Computed values

Calculations on hydrogen interstitial migration in boron nitride (BN) [F-43m] (zinc-blende, q = +1) with DFT-r2SCAN yield a ΔE$_{m}$ for 3D migration of 0.39 eV.